DFT results

PET-OMat-S (machine-learned potential) predicts that Fe4CoPd5 in P4/mmm, tetragonal has a lowest zone-center optical phonon frequency (negative if imaginary) of 52.34 1/cm.

GFN1-xTB (tight binding) gives InGaPAs in R3m, rhombohedral a lowest zone-center optical phonon frequency (negative if imaginary) of 36.01 1/cm.

MACE-MPA-0 (machine-learned potential) predicts that CdIn2SnO6 in P-6m2, hexagonal has a lowest zone-center optical phonon frequency (negative if imaginary) of -151.3 1/cm.

PET-OMat-S (machine-learned potential) predicts that Be4Se3S in P-43m, cubic (-3% biaxial strain in (111), no Poisson relaxation) has a lowest zone-center optical phonon frequency (negative if imaginary) of 138.7 1/cm.